First-principles data

compound  symmetry  theory  result
Ir3B2  Fdd2  LDA  density of electronic states g(E) within roughly 0.4 eV on either side of the Fermi level 0.585 states/eV per atom
ordered Hf0.5Ti0.5Te  P-62m  r²SCAN+rVV10+SOC  formation enthalpy -0.75 eV atom⁻¹